First-principles data

amorphous InGaZn4O7 capped with amorphous Al2O3, Zn atom (bonded to 3 O at 1.94 to 2.05 Å and 1 N at 2.21 Å; bonded to the added N; 0.3 Å into the amorphous InGaZn4O7 from the interface) at an O vacancy with 2 N in place of 2 O beside it (charge +5; spin moment 1 μB; 0.9 Å into the amorphous Al2O3 from the interface) in a stack by HSE06 ΔSCF (remark: atoms' shifts narrowly missed their lab check; one small model of the interface; the mean of any spin-split line; includes a wider rearrangement of the stack; atoms move off their sites) -> Zn 2p chemical shift from the average binding energy in the bulk-like region of the amorphous InGaZn4O7 in the absence of the defect 1.72 eV
a-Ga-Zn-O (cation ratio Ga:Zn = 1:5), Zn atom (with a share of the trapped electrons; neighbours O at 1.90 and 1.94 Å; nearest metal Ga at 2.42 Å; 1.59 Å from the defect) at an O vacancy (charge 0; the missing O was bonded to 1 Ga and 3 Zn; nearest metals Zn at 1.6 Å, Ga at 1.6 Å, Zn at 2.4 Å, Zn at 2.4 Å and Ga at 3.2 Å) by LAK ΔSCF on r²SCAN geometries (remark: not checked against measurements; a learned potential made the glass) -> core-electron binding energy shift ΔCEBE of Zn 2p from the Zn mean in the defect-free film 0.36 eV
a-Ga-Zn-O (cation ratio Ga:Zn = 1:1), Zn atom (neighbours O at 1.95, 1.95 and 2.04 Å; H at 1.59 Å; nearest metal Zn at 2.98 Å; 1.59 Å from the defect) at interstitial H (charge -1; as H on metal; nearest metals Zn at 1.6 Å, Ga at 2.1 Å, Ga at 2.4 Å, Zn at 3.0 Å and Zn at 3.1 Å) by r²SCAN ΔSCF (remark: not checked against measurements; a learned potential made the glass; usually not the lowest form at this charge; without the cell's charged background, about 0.2 eV higher per unit of positive charge) -> core-electron binding energy shift ΔCEBE of Zn 2p from the Zn mean in the defect-free film -0.40 eV
zinc-blende ZnSe in #216, Zn-site Sn (SnZn), charge 0, atom: Zn with 4 Se at 2.44 to 2.46 Å, 4.1 Å from the defect by PBEsol ΔSCF on r²SCAN geometries (remark: such values missed their lab check, which had only other elements) -> ΔEB(Zn 2p) relative to the perfect crystal 0.01 eV